With OFR2, we obtain for In₃Ga₂Bi₂ (#12) (remark: doubtful: it relaxed to a cell whose proportions differ from the given one's by over 8%) a near-Fermi-level density of states (DOS, window half-width ≈ 0.2 eV) of 0.432 states/eV per atom.